DFT results

r2SCAN+rVV10 gives an isolated TiO$_2$(100) slab of 8 cation layers cleaved from bulk anatase (I41/amd) ((2×1) surface cell of 72 Å², 10 H$_2$O adsorbed per side) (remark: not checked against measurements; these methods wrongly put other TiO2 phases below rutile) a relative energy (bulk P42/mnm rutile plus free H$_2$O at 0 K taken as zero) of -286.7 meV per cation and an E$_{bulk}$(parent crystal) − E$_{bulk}$(rutile, P42/mnm) of -4.3 meV per cation.